Calculated properties

With DFT (PBEsol), we obtain for neutral V_Cd in CdHg₃Se₂Te₂ (R3m, No. 160) (32-atom host supercell, chemical potentials taken from the elemental phases) a defect formation energy of 2.3 eV. With r2SCAN+D3(BJ), we obtain for neutral Cuᵢ in RbAuC₂ (P4/mmm, No. 123) (32-atom host supercell, chemical potentials taken from the elemental phases) a defect formation energy of 1.7 eV. With PET-OMat-S (machine-learned potential), we obtain for a neutral Ru vacancy (site 3 of 4) in TaNbRu4Co2 (Pmm2) (32-atom cell, from the pure elements) a defect formation energy of 2.0 eV. With AM05, we obtain for neutral Arᵢ in Sc₃NiAl₅ (P31m, No. 157) (27-atom host supercell, chemical potentials taken from the elemental phases) (remark: doubtful: it includes the strain energy of another functional's geometry) a defect formation energy of 6.2 eV. With MACE-MPA-0 (machine-learned potential), we obtain for neutral V_O (site 2 of 2) in Ca₃TaO₆ (R3̄, No. 148) (40-atom host supercell, chemical potentials taken from the elemental phases) a defect formation energy of -1.7 eV. Calculations on neutral S_C in Sc₈CN₃S₃ (R3̄m, No. 166) (60-atom host supercell, chemical potentials taken from the elemental phases) with HSE06 hybrid DFT (remark: doubtful: it includes the strain energy of another functional's geometry) yield a defect formation energy of -1.4 eV. With r2SCAN+SOC, we obtain for neutral Pd_Hf in HfPd₃ (Pm3̄m, No. 221) (in the hafnium-rich limit, using a cell of 32 atoms) a defect formation energy of 3.6 eV. Calculations on neutral V_Sn in AgAuSn (F4̄3m, No. 216) (24-atom host supercell, chemical potentials taken from the elemental phases) with r2SCAN meta-GGA (remark: doubtful) yield a defect formation energy of 1.9 eV. With r2SCAN+rVV10, we obtain for neutral V_Cd (site 2 of 4) in Cd₄ZnSeTe₄ (Cm, No. 8) (30-atom host supercell, chemical potentials taken from the elemental phases) a defect formation energy of 2.9 eV. Calculations on neutral V_Ge (site 1 of 2) in ScGe₂TaO₈ (I4̄m2, No. 119) (24-atom host supercell, chemical potentials taken from the elemental phases) with DFT-LDA (remark: doubtful: it includes the strain energy of another functional's geometry) yield a defect formation energy of 12.0 eV. With r2SCAN meta-GGA, we obtain for a neutral As-on-Ga antisite (site 1 of 4) in Ga9NAs8 (P31m) (36-atom cell, from the pure elements) a defect formation energy of 1.7 eV. With r2SCAN meta-GGA, we obtain for a neutral Mg-on-Zn antisite (site 2 of 2) in MgZn2O3 (Pmn21) (48-atom cell, from the pure elements) a defect formation energy of -2.4 eV. With r2SCAN+D3(BJ)-ATM, we obtain for neutral V_Se (site 3 of 3) in HfSn₂Se₆ (P3̄m1, No. 164) (36-atom host supercell, chemical potentials taken from the elemental phases) (remark: doubtful: it includes the strain energy of another functional's geometry) a defect formation energy of 1.6 eV. With DFT (PBEsol), we obtain for neutral V_Sb in Pd₂AuSnSb (P3m1, No. 156) (30-atom host supercell, chemical potentials taken from the elemental phases) a defect formation energy of 1.5 eV. With MACE-MPA-0 (machine-learned potential), we obtain for neutral Rb_La in Rb₂LaBiSe₄ (P2/m, No. 10) (32-atom host supercell, chemical potentials taken from the elemental phases) a defect formation energy of 4.8 eV. With DFT (PBEsol), we obtain for neutral V_Au (site 3 of 3) in Ca₂MgAu₄Ga₃ (P4̄m2, No. 115) (30-atom host supercell, chemical potentials taken from the elemental phases) a defect formation energy of 1.5 eV.